Computed values

Crystal, Symmetry, Theory, S-wave velocity of the polycrystalline material [km/s], Elastic Debye temperature θ_D [K]
Na4TlI5, Immm, PBEsol, 1.362, 138.7